First-principles data

| crystal | system | functional | remark | result |
|---|---|---|---|---|
| COS(ads) on bare cubic-phase TaN(100), distorted | non-dissociative adsorption, θ = 0.65 nm⁻² | r²SCAN+rVV10 | the thin slab distorts; the surface is metastable, as it has a lower form; a bond of the surface opens | substrate deformation energy E$_{def}$,sub 2.44 eV; molecular deformation energy on adsorption 4.68 eV; interaction energy between the deformed adsorbate and the deformed surface -9.93 eV; non-local van der Waals contribution to the adsorption energy -0.27 eV; change in zero-point vibrational energy on adsorption 0.03 eV; ω$_{max}$ of the adsorbate (harmonic) 1060 cm-1 |
| TiCl$_{4}$/β-Ga$_{2}$O$_{3}$(010) (clean surface) | non-dissociative adsorption, θ = 0.73 nm⁻² | r²SCAN+rVV10 | partly dissociated, with a bond stretched by over 18%; the surface is metastable, as it has a lower form; a bond of the surface opens | substrate deformation energy E$_{def}$,sub 2.20 eV; molecular deformation energy on adsorption 3.73 eV; interaction energy between the deformed adsorbate and the deformed surface -9.33 eV; non-local van der Waals contribution to the adsorption energy -0.53 eV; change in zero-point vibrational energy on adsorption 0.04 eV; ω$_{max}$ of the adsorbate (harmonic) 464 cm-1 |
| hexafluorobutadiene adsorbed on amorphous Al2O3 with 7.2 F per nm² | coverage 0.90 per nm², intact | r²SCAN+rVV10 | one small patch, and a learned potential made the glass; the surface is metastable, as it has a lower form | substrate deformation energy E$_{def}$,sub 0.17 eV; molecular deformation energy on adsorption 0.09 eV; interaction energy between the deformed adsorbate and the deformed surface -1.22 eV; non-local van der Waals contribution to the adsorption energy -0.38 eV |
| SiH$_{2}$I$_{2}$ on the (101) surface of α-cristobalite SiO$_{2}$ carrying 4.9 Si–CH$_{3}$ groups per nm² | non-dissociative adsorption, θ = 0.61 nm⁻² | r²SCAN+rVV10 | - | substrate deformation energy E$_{def}$,sub 0.03 eV; molecular deformation energy on adsorption 0.00 eV; interaction energy between the deformed adsorbate and the deformed surface -0.41 eV; non-local van der Waals contribution to the adsorption energy -0.30 eV; change in zero-point vibrational energy on adsorption 0.01 eV; ω$_{max}$ of the adsorbate (harmonic) 2265 cm-1 |
| Ta(NtBu)(NEt2)3 adsorbed on Ru(0001), with a quarter layer of O in hcp hollows (2×2) | non-dissociative adsorption, θ = 0.57 nm⁻² | r²SCAN+rVV10 | - | substrate deformation energy E$_{def}$,sub 0.18 eV; molecular deformation energy on adsorption 1.44 eV; interaction energy between the deformed adsorbate and the deformed surface -4.10 eV; non-local van der Waals contribution to the adsorption energy -1.63 eV |
| benzotriazole adsorbed on hydroxylated monoclinic HfO2(-111), with 2.3 terminal OH and 2.3 bridging OH per nm² | non-dissociative adsorption, θ = 0.76 nm⁻² | r²SCAN+rVV10 | - | substrate deformation energy E$_{def}$,sub 0.35 eV; molecular deformation energy on adsorption 0.17 eV; interaction energy between the deformed adsorbate and the deformed surface -2.25 eV; non-local van der Waals contribution to the adsorption energy -0.34 eV |
| O/β-Si$_{3}$N$_{4}$(10$\bar{1}$0) (bare surface) | at an adsorbate coverage of 0.76 per square nanometre | r²SCAN+rVV10 | a bond of the surface opens | substrate deformation energy E$_{def}$,sub 2.11 eV; interaction energy between the deformed adsorbate and the deformed surface -8.81 eV; non-local van der Waals contribution to the adsorption energy -0.04 eV; change in zero-point vibrational energy on adsorption 0.10 eV; ω$_{max}$ of the adsorbate (harmonic) 829 cm-1 |
| RuO$_{4}$ on clean Mo(110) | non-dissociative adsorption, θ = 0.89 nm⁻² | r²SCAN+rVV10 | partly dissociated, with a bond stretched by over 18%; at best metastable, as a reacted form is lower in r2SCAN+rVV10 | substrate deformation energy E$_{def}$,sub 0.33 eV; molecular deformation energy on adsorption 8.05 eV; interaction energy between the deformed adsorbate and the deformed surface -16.51 eV; non-local van der Waals contribution to the adsorption energy -0.50 eV; change in zero-point vibrational energy on adsorption -0.02 eV; ω$_{max}$ of the adsorbate (harmonic) 970 cm-1 |